First-principles data

crystal, system, functional, remark, segregation energy from a substitutional site in bulk Mo (negative if bound) (most stable site) [eV]
Ag at the [001] Σ13 (510) symmetric tilt grain boundary in bcc Mo, solute coverage of one atom per 0.76 nm², RPBE, the same calculation in r2SCAN missed its lab check, -1.18